First-principles data

LAK on r2SCAN geometries gives an O atom (bonded to 2 In and 2 Zn; 3.54 Å from the defect) at an O vacancy holding one H (charge -1; as H on metal; the missing O was bonded to 1 In, 1 Ga and 1 Zn; nearest metals In at 1.7 Å, Zn at 1.8 Å, Ga at 2.3 Å, In at 3.7 Å and In at 4.2 Å) in InGaZnO4 (amorphous, low density, 4.75 g/cm³) (remark: such values missed their lab check; a learned potential made the glass; metals trap two of the electrons, and in HSE06 such forms are almost never as stable as charge +1; the sign means little, as η is near 1) a ¹⁷O C_Q of 1.77 MHz.